Calculations on F interstitial defect in amorphous InGaZnO$_4$, cooling rate = 270 K/ps (site where it relaxes to a fluoride ion in the -1 charge state, F coordinated to Ga (2.06 Å) and In (2.21 Å), Fermi level at the CBM, relative to ½F$_2$) with DD-PBE0 (remark: a learned potential made the glass; not checked against measurements; one site in one model; includes a lasting rearrangement of the glass) yield a formation energy (charge -1) of -3.40 eV.
With optB88-vdW//rev-vdW-DF2, we obtain for MoO$_2$(C$_2$H$_4$)Cl(ads) on Mo(110) (remark: the same calculation in rev-vdW-DF2 missed its lab check) a formation energy (against Mo(s), CH4(g), HCl(g), H2O(g) and H2(g)) of -3.14 eV.
With optB88-vdW//rev-vdW-DF2, we obtain for Ru(CH3C(CH)CHC(CH2)CH3)(EtCp) adsorbed on Ru(0001) (remark: the same calculation in rev-vdW-DF2 missed its lab check; some starts fell apart, so it may be short-lived) a formation energy (against Ru(s), CH4(g) and H2(g)) of 10.40 eV.
With RPBE//rev-vdW-DF2, we obtain for CH$_3$CH$_2$CH$_2$C(ads) on Rh(111) (remark: the same calculation in rev-vdW-DF2 missed its lab check) a formation energy (against CH4(g) and H2(g)) of 3.28 eV.